Computed values

Formula, System, Functional, Remark, Result
"hydroxylated m-HfO₂(1̄11), OH_t = 2.3 nm⁻² and OH_br = 2.3 nm⁻² (t = terminal, br = bridging)", "reaction O-H* + Ru(EtCp)2 → O-Ru(EtCp)* + EtCpH (first ligand exchange), 1.31 nm² cell", r²SCAN+rVV10, "this method missed its lab check on barriers; the path ends above the lowest product, and the step's own rise may be far lower; the reference surface relaxed to a lower form", "overall barrier (largest rise from any state to a later one, desorption included) 2.99 eV"
"hydroxylated anatase TiO2(001), with 4.7 terminal OH per nm²", "reaction O-Ti(OtBu)3* + H2O → O-Ti(OH)(OtBu)2* + tBuOH (co-reactant's ligand exchange; following O-H* + Ti(OtBu)4 → O-Ti(OtBu)3* + tBuOH; the grafted Ti is bonded to one O and one OH of the surface), 1.28 nm² cell", RPBE//r²SCAN+rVV10, "r2SCAN+rVV10 missed its lab check on barriers; the path ends above the lowest product, and the step's own rise may be far lower", "overall barrier (largest rise from any state to a later one, desorption included) 0.78 eV"
"β-phase Ga₂O₃(010) surface after hydroxylation, with areal densities of 5.8 nm⁻² for terminal OH and 5.8 nm⁻² for bridging OH", "reaction OH* + H2O2 → OOH* + H2O (surface group's replacement), 1.37 nm² cell", ωB97M-V//r²SCAN+rVV10, "not checked against measurements; the path ends above the lowest product, and the step's own rise may be far lower", "overall barrier (largest rise from any state to a later one, desorption included) 1.40 eV"
inward hopping of Cl atoms at the CoSi₂(110) surface with Co/Si termination, "1.2 Cl atoms/nm², from its most stable site on the surface to that up to 2.15 Å deep", r²SCAN+rVV10 on rescaled rev-vdW-DF2 geometries, not checked against measurements; a lower route may have been missed; the saddle leads to a state with a displaced host atom, overall barrier (without zero-point energy) 7.09 eV
F migration at Ir(111) (toward the bulk), "the most weakly bound atom of an adsorbed layer of 10.3 F atoms/nm² (6 per cell), with the others left on the surface, from its most stable site on the surface to that 2.15 to 4.3 Å deep", rev-vdW-DF2, not checked against measurements; the saddle leads to a state with a displaced host atom, overall barrier (without zero-point energy) 6.20 eV
otherwise H-terminated InN(0001̄), "reaction C2H5* + H* → C2H6(g) (recombinative desorption) at two neighbouring top atoms (N-C2H5 and N-H), H on three top atoms in four, 1.30 nm² cell", HSE06-D3(BJ)//r²SCAN+rVV10, r2SCAN+rVV10 missed its lab check on barriers; a spin crossing wasn't calculated, "overall barrier (largest rise from any state to a later one, desorption included) 4.09 eV"
amorphous Al2O3 with 7.2 F per nm², "ligand transfer F* + Al(C2H5)3 → C2H5* + AlF(C2H5)2, which hands C2H5 to a top Al atom (originally bonded to 2 O and 2 F), 1.11 nm² cell", ωB97M-V//r²SCAN+rVV10, "r2SCAN+rVV10 missed its lab check on barriers; a higher saddle may lie on the way; a more strongly bound state lies off this path; one patch of a glass that a learned potential made; the surface is metastable, as it has a lower form", "overall barrier (largest rise from any state to a later one, desorption included) 1.45 eV"
clean zincblende ZnS(110), "etch step *Zn + *SH + HCl(g) → *Zn-Cl + H2S(g) (HCl turning SH into H2S; once the site has reacted with 1 HCl), 1.22 nm² cell", ωB97M-V//r²SCAN+rVV10, not checked against measurements; a barrierless path may exist; a better way to the gas may need less; a higher saddle may lie on the way, "overall barrier (largest rise from any state to a later one, desorption included) 0.87 eV"
SiO₂(101) surface in the α-cristobalite phase with a silanol number of 4.9 OH/nm² (single silanols), "etch step (*CH2)(*O)2SiF + HF(g) + NH3(g) → (*CH2)(*O)SiF2 + *OH + NH3(g) (HF breaking the Si-O back bond, with NH3 as the proton's relay; CH2 in place of one of the site's O neighbours), 1.63 nm² cell", HSE06-D3(BJ)//r²SCAN+rVV10 with a ωB97M-V cluster correction, r2SCAN+rVV10 missed its lab check on barriers; a better way to the gas may need less; a higher saddle may lie on the way; a proton is already shared or passed in the adsorbed state, "overall barrier (largest rise from any state to a later one, desorption included) 1.97 eV"
CoCl₂ (101̄4), "ligand transfer Cl* + H(Me2amd) → Me2amd* + HCl (Me2amd = N,N'-dimethylacetamidinate), which hands Me2amd to a top Co atom (originally bonded to 5 Cl), 1.49 nm² cell", rev-vdW-DF2//r²SCAN+rVV10, r2SCAN+rVV10 missed its lab check on barriers; a lower path may exist; the product has a lower form; the saddle may be that of another motion, "overall barrier (largest rise from any state to a later one, desorption included) 1.98 eV"
inward diffusion of H at the ferromagnetic Co(0001) surface, "the most weakly bound atom of an adsorbed layer of 14.7 H atoms/nm² (7 per cell), with the others left on the surface, from its most stable site up to 2.15 Å deep to that 2.15 to 4.3 Å deep", BEEF-vdW on rescaled rev-vdW-DF2 geometries, not checked against measurements, overall barrier (without zero-point energy) 0.56 eV
amorphous HfF₄ model, "ligand transfer F* + Al(CH3)3 → CH3* + AlF(CH3)2, which hands CH3 to a top Hf atom (originally bonded to 6 F), 1.39 nm² cell", rev-vdW-DF2//r²SCAN+rVV10, r2SCAN+rVV10 missed its lab check on barriers; a higher saddle may lie on the way; a lower path may exist; a more strongly bound state lies off this path; one site of one small amorphous model, "overall barrier (largest rise from any state to a later one, desorption included) 1.49 eV"
AlN(101̄0) with each surface Al terminated by one F and each surface N by one H, "etch step *AlF + *N + HF(g) + H2O(g) → *AlF-F + *N-H + H2O(g), where F is shared with Al (HF splitting its H-F bond over AlF and N, with H2O as the proton's relay), 0.93 nm² cell", HSE06-D3(BJ)//r²SCAN+rVV10, not checked against measurements; a better way to the gas may need less, "overall barrier (largest rise from any state to a later one, desorption included) 2.75 eV"
oxygen diffusion from below toward the Ru(101̄1) surface, "the most weakly bound atom of an adsorbed layer of 10.6 O atoms/nm² (7 per cell), with the others left on the surface, from its most stable site 2.15 to 4.3 Å deep to that up to 2.15 Å deep", BEEF-vdW on rescaled rev-vdW-DF2 geometries, not checked against measurements, overall barrier (without zero-point energy) 1.35 eV
"hydroxylated wurtzite ZnO(10-10), with 3.0 terminal OH, 3.0 bridging OH and 3.0 H2O per nm²", "reaction O-H* + SiCl4 → O-SiCl3* + HCl (first ligand exchange), 1.34 nm² cell", ωB97M-V//r²SCAN+rVV10, "r2SCAN+rVV10 missed its lab check on barriers; a barrierless path may exist; a higher saddle may lie on the way; a lower path may exist; a surface atom is also pulled from its site; the path ends above the lowest product, and the step's own rise may be far lower; the saddle covers only part of the step", "overall barrier (largest rise from any state to a later one, desorption included) 1.96 eV"
Cl-covered Ta(110) (0.8 Cl atoms per nm² on the terrace), "etch step *TaO + *Cl → TaOCl(g) (the Ta is an adatom, and takes Cl from the terrace), 1.23 nm² cell", rev-vdW-DF2//r²SCAN+rVV10, not checked against measurements; its electronic state is in doubt; the open-shell product is less sure, "overall barrier (largest rise from any state to a later one, desorption included) 5.91 eV"